WMo3 (space group P4/mmm)
functional: PET-MAD-S 1.6 (machine-learned potential)
V/N: 15.9 Å³/atom

Pb3S2Se (space group I4/mmm)
functional: LDA
V/N: 26.4 Å³/atom

tetragonal Nb1 O6 Sn1 Sr2 (space group P4/mmm)
functional: optB88-vdW+U
V/N: 13.9 Å³/atom

tetragonal Br1 Cs2 I1 (space group P4/mmm)
functional: PBE+D3
V/N: 47.3 Å³/atom